Computed values

At the HSE06 hybrid DFT level, N on O's site next to Sn on Hf's site in monoclinic HfO2 (P21/c) (in its lowest form at each charge) (remark: the supercell may bias an open shell's anisotropy; not checked against measurements) shows a slope of the formation energy with tensile biaxial strain in the (001) plane (charge +2, Fermi level at the valence band top) of 3 meV/% and a slope of the formation energy with tensile strain under uniaxial stress along [100] (charge +2, Fermi level at the valence band top) of 28 meV/%.